First-principles data

formula & space group & system & theory & remark & result \\
\hline
reaction MoH2Cp2* → MoHCp2* + H* on Mo(111) & - & - & harmonic transition-state theory on r²SCAN+rVV10//rev-vdW-DF2 & the same calculation in rev-vdW-DF2 missed its lab check on barriers; it probably has a faster way to split & log₁₀ of the forward rate constant k_f (s⁻¹) at 200 °C 12.5; log₁₀ of the forward rate constant k_f (s⁻¹) at 300 °C 12.6; log₁₀ of the forward rate constant k_f (s⁻¹) at 400 °C 12.7; lg(k_rev/s⁻¹) at 300 °C, site-normalised, unit coverages -2.4; log10 of the reaction probability per gas-surface collision at 300 °C 0.0 \\
diamond-cubic germanium & - & substitutional W (W_{Ge}), neutral defect with 2 unpaired electrons, concentration 1 × 10²⁰ cm⁻³ & r²SCAN + T-matrix and Boltzmann transport & this method missed its lab check; leaves out scattering by the defect's spin or reorientation & κ_L (300 K, boundary MFP 20 nm) 6.67 W m-1 K-1; κ_L (300 K, boundary MFP 100 nm) 12.5 W m-1 K-1; κ_L (300 K, boundary MFP 1000 nm) 20.5 W m-1 K-1 \\
amorphous In-Ga-Zn-O (In:Ga:Zn = 5:1:6) & - & Zn atom (bonded to 4 O; 3.77 Å from the defect) at interstitial H (charge -1; as H on metal; nearest metals Zn at 1.7 Å, Zn at 1.8 Å, Zn at 2.7 Å, Zn at 3.1 Å and Zn at 3.2 Å) & r2SCAN meta-GGA & not checked against measurements; a learned potential made the glass; usually not the lowest form at this charge; without the cell's charged background, about 0.2 eV higher per unit of positive charge; with the core hole its sign may differ & ΔE_B(Zn 1s, initial state) with respect to the pristine-film Zn average -0.25 eV; change in the atom's initial-state Zn 1s binding energy on introducing the defect -0.02 eV \\
amorphous In-Ga-Zn-O (In:Ga:Zn = 1:3:2) & - & Ga atom (bonded to 4 O; 3.69 Å from the defect) at an O vacancy holding two H (charge +2; as one H on metal and a hydroxyl; the missing O was bonded to 2 In, 1 Ga and 1 Zn; nearest metals Ga at 1.7 Å, In at 2.2 Å, Zn at 2.6 Å, In at 2.7 Å and Ga at 3.7 Å) & r2SCAN meta-GGA & not checked against measurements; a learned potential made the glass; without the cell's charged background, about 0.2 eV higher per unit of positive charge; with the core hole its sign may differ & ΔE_B(Ga 1s, initial state) with respect to the pristine-film Ga average 0.43 eV; change in the atom's initial-state Ga 1s binding energy on introducing the defect 0.09 eV \\
bare TiN(100) & - & reaction pyrrole → C4H4N* + H* (by C-H scission, with the H going to the surface's N), 1.16 nm² cell & rev-vdW-DF2//r²SCAN+rVV10 & not checked against measurements; its electronic state is in doubt & ΔE, separated reactants → adsorbed products 0.47 eV \\
amorphous In-Ga-Zn-O (In:Ga:Zn = 2:3:1) & - & In atom (neighbours O at 2.09, 2.16 and 2.17 Å; nearest metal Zn at 3.15 Å; 2.15 Å from the defect) with the most spin in its sphere at an O vacancy holding one H (charge 0; as H on metal; the missing O was bonded to 2 Ga and 1 Zn; nearest metals Zn at 2.1 Å, In at 2.1 Å, In at 2.5 Å, Ga at 3.2 Å and Ga at 3.6 Å) & LAK on r²SCAN geometries & not checked against measurements; a learned potential made the glass; the isotropic part lacks core polarization; this form is never the stable one in HSE06 & A_iso(¹¹⁵In) 5862 MHz; weakest principal hyperfine coupling to the indium-115 nucleus 5773 MHz; principal hyperfine parameter A_ii of ¹¹⁵In (second largest in magnitude) 5782 MHz; largest-magnitude eigenvalue of the In-115 hyperfine matrix 6033 MHz \\
amorphous SiO₂ after drying, with 1.4 free OH/nm² and exposed, strained Si centers & - & O atom (in CHO2; bonded to C; accepting an H bond from O) of reacted HCOOH (split into CHO2 (on Si) and H (on O)), 0.69 nm⁻² coverage & HSE06 ΔSCF on r²SCAN+rVV10 geometries & its lab check passed, but had no case like this; one small patch, and a learned potential made the glass; the surface is metastable, as it has a lower form; other products may be lower & O 1s XPS peak position on a binding-energy scale zeroed at the adsorbate-free surface's vacuum level and calibrated with one measured line 538.79 eV; O 1s binding energy shift relative to the substrate peak 0.63 eV \\
[MoO₃Cl₂(H₂O)]²⁻(aq) & - & distorted octahedral, S = 0 & B3LYP-D4/C-PCM with no outer waters & - & O–H bond length for the most positively charged H 0.974 Å; ZPE correction 92.7 kJ/mol; CN(Mo) 6 \\
monoclinic hafnium dioxide & - & substitutional Si impurity at the Hf site neighboring a substitutional N impurity at the O site (Si_{Hf}–N_{O}), charge 0, spin 1/2, on the O site with 4 Hf at a mean 2.20 Å, about C1 symmetry, nucleus: O with 3 Hf at 2.04 to 2.12 Å, 3.16 Å from the atom with the most spin & DD-PBE0 on HSE06 geometries & this charge is never the stable one & isotropic hyperfine interaction with the oxygen-17 nucleus -2.76 MHz; ¹⁷O dipolar hyperfine coupling T (A∥ = a_iso + 2T) -2.34 MHz; electric quadrupole interaction constant eQV_zz/h of O-17 -0.68 MHz; atomic spin population (Voronoi partitioning) 0.015 electrons \\
amorphous InGaZnO4 of low density (5.24 g/cm³) & - & O atom (neighbours Zn at 2.04 Å (which has 4 O), In at 2.08 Å (5 O), In at 2.14 Å (5 O), In at 2.16 Å (6 O)), defect-free, quenched sample 4, 1 eV broadening, energy scale calibrated to ZnO's measured peak & r²SCAN with a full core hole & not checked against measurements; a learned potential made the glass & absolute height of the 1st of 2 peaks in the oxygen K-edge absorption spectrum 1.02 Mb; peak absorption cross section at the oxygen K edge (2nd peak out of 2) 0.87 Mb \\
180° polarization domain wall on the (100) plane of orthorhombic Hf₀.₅Zr₀.₅O₂ (space group No. 29, Pca2_1) & - & with the tetragonal pattern reversed and the polar layers in register, cations ordered in planes that alternate along c, at -1% biaxial strain across the polar axis & r²SCAN+rVV10 & - & average bond length of Hf in the domain interior 2.135 Å; average bond length of Zr in the domain interior 2.150 Å; mean Hf bond length at the domain wall 2.145 Å; mean Zr bond length at the domain wall 2.163 Å; avg. Hf bond length, DW migration TS 2.126 Å; avg. Zr bond length, DW migration TS 2.162 Å \\
monoclinic (P21/c) Hf0.5Zr0.5O2 with Lu on 6.25% of the cation sites and compensating vacancies on 1.56% of the O sites & - & stress-free, one quasi-random Hf15Zr15Lu2O63 cell & r2SCAN meta-GGA & not checked against measurements & energy referenced to the polar Pca21 structure -49.0 meV per formula unit \\
Mg solute at the Σ13 (320)/[001] symmetrical tilt grain boundary of fcc Cu & - & solute replacing Cu at 2.7 Å from the GB plane, coverage of 1 atom per 0.69 nm² & r2SCAN meta-GGA & this method missed its lab check & E_seg vs. substitutional solute in bulk Cu (E_seg < 0: segregation favored) -0.16 eV \\
GeH4 adsorbed on bare NiSi(010), in the setting Pnma, whose b is the shortest axis & - & coverage 0.89 per nm², intact & vdW-DF2 & not checked against measurements; partly dissociated, with a bond stretched by over 18%; the thin slab distorts; the surface is metastable, as it has a lower form; at best metastable, as a reacted form is lower in r2SCAN+rVV10 & E_ads (negative for stable adsorption) 0.07 eV \\
non-crystalline Ga-Zn oxide of metal composition Ga:Zn = 5:1 & - & Ga atom (bonded to 5 O; 3.90 Å from the defect) at an O vacancy (charge 0; the missing O was bonded to 2 Ga and 2 Zn; nearest metals Ga at 1.5 Å, Ga at 1.7 Å, Zn at 2.5 Å, Zn at 2.6 Å and Ga at 3.3 Å) & r2SCAN meta-GGA & such values missed their lab check; a learned potential made the glass; the sign means little, as η is near 1 & C_Q(⁷¹Ga) -10.3 MHz; asymmetry parameter of the nuclear quadrupole interaction 0.96 \\
anatase TiO₂ supercell of 16 formula units with 1 Ti replaced by Al and 1 H added interstitially & - & most stable configuration found, fully relaxed cell, P1 symmetry, ideal anatase axes with a ≤ b & DFT-LDA & the same calculation in PBEsol on the r2SCAN+rVV10 structure missed its lab check & ε_∞ along a 6.61; clamped-ion permittivity along the b axis 6.53; high-frequency relative permittivity parallel to the c axis 5.98 \\
Re–Bi pair (neutral atoms, isolated) & - & for the lowest-energy unrestricted determinant found & scalar-relativistic CCSD(T) & less sure, as one determinant describes the pair poorly; unlike r2SCAN's & net number of unpaired electrons at 0.45 Å 2 \\
one Ta atom on free-standing monolayer 1H-MoS2 with two neighbouring empty S columns & - & - & RPBE on r²SCAN+rVV10 geometries & not checked against measurements; leaving the opening costs more; a lower state that displaces an atom of the sheet isn't counted & trans-sheet penetration energy barrier measured from the deepest adsorption or binding site 1.91 eV \\
gaseous IrF5 & - & name: iridium pentafluoride & PBE0-D3(BJ)//ωB97X-D3(BJ) & not checked against measurements; includes a large, rough spin-orbit shift & IP_vert 12.22 eV; adiabatic ionisation energy 11.93 eV \\
RP Ba₂HfO₄ & - & (001)-oriented single-domain I4/mmm film, misfit strain u_m = 0%, parent RP axes ordered a ≤ b, 0 K, fixed-strain boundary conditions & DFT-LDA & not checked against measurements & Tr(ε_static)/3 33.1; total (electronic + ionic) out-of-plane dielectric constant 18.8; a-axis static dielectric constant 40.3; ε_b(0) 40.3; zero-frequency relative permittivity for E ∥ c 18.8 \\
gas-phase reaction HfCp2Me2 + NH3 → HfCp2Me(NH2) + CH4 & - & - & ωB97M(2)//PBE0-D3(BJ) & not checked against measurements & reaction enthalpy ΔH_r at T = 298 K -108.9 kJ/mol \\
adsorbate-free Ru (0001) facet & - & C atom (in C5O5W; bonded to O and W, and to Ru of the surface) of reacted W(CO)6 (split into C5O5W (on Ru) and CO (on Ru)), 0.99 nm⁻² coverage & r²SCAN on r²SCAN+rVV10 geometries & other products may be lower & ground-state Bader charge of C 0.54 e; net Bader charge of the core-ionized carbon atom, core-hole charge included -0.14 e; adsorbate Bader electron gain in the core-hole state (overstates charge transfer) 1.04 \\
e + GeOCl₂ → O + GeCl₂+ + 2e (dissociative ionization, gas phase) & - & - & CCSD(T)//ωB97X-D3(BJ) & not checked against measurements & E_th (thermochemical, 0 K) 13.59 eV \\
ordered Ga₀.₁₂₅Al₀.₈₇₅N & Cm, no. 8 & interstitial Cr atom (Crᵢ), atomically ordered alloy & DD-RSH-CAM & a lower state may be missing; less sure for a partly filled d or f shell; this method missed its lab check & (+2/+3) charge transition level above the VBM 2.38 eV; (+2/+3) charge transition level below the CBM 3.61 eV; (+1/+2) charge transition level above the VBM 3.82 eV; (+1/+2) charge transition level below the CBM 2.17 eV; (0/+1) charge transition level above the VBM 4.49 eV; (0/+1) charge transition level below the CBM 1.50 eV \\